Simulation summary

orthorhombic carbon diselenide [#64], at p = 1 GPa
functional: LDA
enthalpy relative to the R-3c structure: -17.44 meV/atom